DFT results

Within LAK on r²SCAN geometries, the metal with the most spin at an O vacancy (charge +1) in a-Ga-Zn-O (cation ratio Ga:Zn = 5:1) (remark: not checked against measurements; a learned potential made the glass; the isotropic part lacks core polarization; such forms are almost never the stable ones; some sites may ionize in a larger cell; some sites aren't minima in HSE06) is found to have an isotropic ⁶⁹Ga hyperfine coupling (mean over 29 sites where that is Ga) of 2407 MHz, an isotropic ⁶⁹Ga hyperfine coupling (lowest of 29 sites where that is Ga) of 661 MHz, an isotropic ⁶⁹Ga hyperfine coupling (highest of 29 sites where that is Ga) of 4417 MHz, a scatter (1σ) of the isotropic ⁶⁹Ga hyperfine coupling (over 29 sites where that is Ga) of 1044 MHz, an isotropic ⁶⁹Ga hyperfine coupling (mean over the 22 sites where it's bonded to 3 O) of 2535 MHz and an isotropic ⁶⁹Ga hyperfine coupling (mean over the 7 sites where it's bonded to 4 O) of 2002 MHz.

Within r²SCAN, a Ga atom (neighbours O at 1.84, 1.85, 1.88 and 1.88 Å; H at 2.18 Å; nearest metal Zn at 2.85 Å; 2.18 Å from the defect) at interstitial H (charge 0; as H on metal; nearest metals Zn at 1.7 Å, Ga at 2.2 Å, Zn at 2.8 Å, Ga at 2.8 Å and Ga at 3.0 Å) in a-InGaZnO$_4$ (remark: a learned potential made the glass; this method's Ga and In couplings were 30 to 70% too small in two measured radicals; the isotropic part lacks core polarization; this form is never the stable one in HSE06) is found to have an isotropic hyperfine parameter for ⁶⁹Ga of -69.6 MHz, a ⁶⁹Ga principal hyperfine coupling (smallest in magnitude) of -64.2 MHz, a gallium-69 principal hyperfine parameter A of intermediate magnitude of -71.0 MHz and a ⁶⁹Ga hyperfine principal value (largest in magnitude) of -73.7 MHz.

A Ga atom (neighbours O at 1.86, 1.87, 1.88 and 1.92 Å; nearest metal Ga at 2.87 Å; 2.36 Å from the defect) at an O vacancy holding two H (charge +1; as one H on metal and a hydroxyl; the missing O was bonded to 3 Ga; nearest metals Ga at 2.0 Å, Ga at 2.2 Å, Ga at 2.6 Å, Ga at 2.7 Å and Ga at 2.9 Å) in a-Ga$_2$O$_3$ was studied in r²SCAN (remark: not checked against measurements; a learned potential made the glass; this method's Ga and In couplings were 30 to 70% too small in two measured radicals; the isotropic part lacks core polarization; this form is never the stable one in HSE06), where its isotropic hyperfine parameter for ⁶⁹Ga equals 211 MHz, its ⁶⁹Ga principal hyperfine coupling (smallest in magnitude) equals 200 MHz, its gallium-69 principal hyperfine parameter A of intermediate magnitude equals 203 MHz and its ⁶⁹Ga hyperfine principal value (largest in magnitude) equals 231 MHz.

A Ga atom (neighbours O at 1.87, 1.88 and 1.88 Å; nearest metal Ga at 3.12 Å; 1.55 Å from the defect) with the most spin in its sphere at an O vacancy (charge +1; the missing O was bonded to 3 Ga; nearest metals Ga at 1.5 Å, Ga at 2.4 Å, Ga at 2.7 Å, Ga at 2.8 Å and Ga at 3.1 Å) in a-In-Ga-O (cation ratio In:Ga = 1:5) was studied in LAK on r²SCAN geometries (remark: not checked against measurements; a learned potential made the glass; it may ionize in a larger cell; the isotropic part lacks core polarization; this form is never the stable one in HSE06), where its isotropic hyperfine parameter for ⁶⁹Ga equals 3661 MHz, its ⁶⁹Ga principal hyperfine coupling (smallest in magnitude) equals 3593 MHz, its gallium-69 principal hyperfine parameter A of intermediate magnitude equals 3595 MHz and its ⁶⁹Ga hyperfine principal value (largest in magnitude) equals 3795 MHz.

Within LAK on r²SCAN geometries, a Ga atom (neighbours O at 1.87, 1.87 and 1.87 Å; nearest metal Ga at 2.90 Å; 1.61 Å from the defect) with the most spin in its sphere at an O vacancy (charge +1; the missing O was bonded to 2 Ga and 1 Zn; nearest metals Ga at 1.6 Å, Ga at 2.0 Å, Zn at 2.3 Å, Zn at 3.5 Å and Ga at 3.6 Å) in In-Ga-Zn oxide (amorphous, 1:1:2 metal atomic ratio) (remark: not checked against measurements; a learned potential made the glass; the isotropic part lacks core polarization; this form is never the stable one in HSE06) is found to have an isotropic hyperfine parameter for ⁶⁹Ga of 1837 MHz, a ⁶⁹Ga principal hyperfine coupling (smallest in magnitude) of 1763 MHz, a gallium-69 principal hyperfine parameter A of intermediate magnitude of 1764 MHz and a ⁶⁹Ga hyperfine principal value (largest in magnitude) of 1982 MHz.

Within r²SCAN, a Ga atom (neighbours O at 1.88, 1.88 and 1.89 Å; nearest metal Zn at 2.94 Å; 1.81 Å from the defect) with the most spin in its sphere at an O vacancy (charge +1; the missing O was bonded to 2 Ga and 1 Zn; nearest metals Ga at 1.8 Å, Zn at 2.5 Å, Ga at 2.7 Å, Zn at 3.6 Å and Ga at 3.7 Å) in a-Ga-Zn-O (cation ratio Ga:Zn = 1:1) (remark: not checked against measurements; a learned potential made the glass; this method's Ga and In couplings were 30 to 70% too small in two measured radicals; the isotropic part lacks core polarization; this form is never the stable one in HSE06) is found to have an isotropic hyperfine parameter for ⁶⁹Ga of 3467 MHz, a ⁶⁹Ga principal hyperfine coupling (smallest in magnitude) of 3386 MHz, a gallium-69 principal hyperfine parameter A of intermediate magnitude of 3387 MHz and a ⁶⁹Ga hyperfine principal value (largest in magnitude) of 3626 MHz.

A Ga atom (neighbours O at 1.84, 1.84 and 1.90 Å; H at 1.55 Å; nearest metal Ga at 2.81 Å; 1.55 Å from the defect) at an O vacancy holding one H (charge 0; as H on metal; the missing O was bonded to 3 Ga; nearest metals Ga at 1.7 Å, Ga at 2.0 Å, Ga at 2.1 Å, Ga at 3.4 Å and Ga at 3.6 Å) in In-Ga-Zn oxide (amorphous, 1:3:2 metal atomic ratio) was studied in r²SCAN (remark: not checked against measurements; a learned potential made the glass; this method's Ga and In couplings were 30 to 70% too small in two measured radicals; the isotropic part lacks core polarization; this form is never the stable one in HSE06), where its isotropic hyperfine parameter for ⁶⁹Ga equals 349 MHz, its ⁶⁹Ga principal hyperfine coupling (smallest in magnitude) equals 333 MHz, its gallium-69 principal hyperfine parameter A of intermediate magnitude equals 334 MHz and its ⁶⁹Ga hyperfine principal value (largest in magnitude) equals 382 MHz.

A Ga atom (neighbours O at 1.88, 1.88, 1.92, 2.07 and 2.21 Å; nearest metal In at 3.17 Å; 2.52 Å from the defect) at interstitial H (charge 0; as H on metal; nearest metals Zn at 1.7 Å, Ga at 2.5 Å, Ga at 2.8 Å, Ga at 2.9 Å and In at 2.9 Å) in In-Ga-Zn oxide (amorphous, 1:2:1 metal atomic ratio) was studied in LAK on r²SCAN geometries (remark: a learned potential made the glass; the isotropic part lacks core polarization; this form is never the stable one in HSE06), where its isotropic hyperfine parameter for ⁶⁹Ga equals -27.4 MHz, its ⁶⁹Ga principal hyperfine coupling (smallest in magnitude) equals -26.8 MHz, its gallium-69 principal hyperfine parameter A of intermediate magnitude equals -27.3 MHz and its ⁶⁹Ga hyperfine principal value (largest in magnitude) equals -28.1 MHz.